Calculated properties

We ran binary-encounter-Bethe (BEB) theory on G0W0 levels//ωB97X-D3(BJ) on gaseous RhMe2 (name: dimethylrhodium) (remark: not checked against measurements) and found that its peak electron-impact TICS is 14.7 Å² and its peak position of the electron-impact ionization cross section is 70 eV.
We ran binary-encounter-Bethe (BEB) theory on G0W0 levels//ωB97X-D3(BJ) on gaseous BCl2(NHtBu) (name: (tert-butylamino)dichloroborane) (remark: this method missed its lab check) and found that its peak electron-impact TICS is 22.2 Å².
When gaseous SiH(SH) (name: hydrido(sulfanyl)silicon) is calculated with binary-encounter-Bethe (BEB) theory on Hartree-Fock orbitals with an ωB97M-V threshold (remark: this method missed its lab check), the peak electron-impact TICS is 8.17 Å².
When gaseous Rh(O)H2 (name: dihydridooxorhodium) is calculated with binary-encounter-Bethe (BEB) theory on G0W0 levels//ωB97X-D3(BJ) (remark: not checked against measurements), the peak electron-impact TICS is 8.31 Å² and the peak position of the electron-impact ionization cross section is 82 eV.
We ran binary-encounter-Bethe (BEB) theory on Hartree-Fock orbitals with an ωB97M-V threshold on gaseous GeH2(C2H4) (name: (ethylene)dihydridogermanium) (remark: this method missed its lab check) and found that its peak electron-impact TICS is 10.0 Å².